Simulation summary

formula, symmetry, system, theory, E_form (E_F at midgap) [eV]
scheelite-type BaWO4, "I41/a, #88", "F replacing O (FO), in the growth that favours it most", r2SCAN with HSE06 band edges, 0.61
IrV3O9, "C2/c, #15", "vanadium self-interstitial, in the growth that favours it most", r2SCAN with HSE06 band edges, 3.53
coesite (SiO2), -, "interstitial H (H_i), in the growth that favours it most", r2SCAN with HSE06 band edges, 1.78
SrCuSeF, P4/nmm, "Cu vacancy, in the growth that favours it most", r2SCAN with HSE06 band edges, -0.63